DFT results

- Ag2Te in P6_3/mmc, #194: DFT (PBEsol) (remark: without LO-TO splitting) highest zone-center phonon frequency 115 cm-1